DFT results

Crystal & Space group & Method & Heat of formation [eV/atom] \\
\hline
Ag2ScGaSe2Te2 & C2 & DFT (PBEsol) & -0.52 \\